Simulation summary

At the r2SCAN + transition-state theory with a kT/h prefactor level, O-vacancy defect near the interface between SiO2 and Si(001) (0.1 Å into the Si from interface 1, total charge 0, reaction: Si-Si + HCl → Si-Cl + H-Si) (remark: one path at one site in one model; not checked against measurements) shows a log10 of the zero-point-corrected forward rate per second (at 125 °C) of 0.2, a log10 of the zero-point-corrected forward rate per second (at 400 °C) of 5.6, a log10 of the zero-point-corrected reverse rate per second (at 125 °C) of 4.4 and a log10 of the zero-point-corrected reverse rate per second (at 400 °C) of 8.1.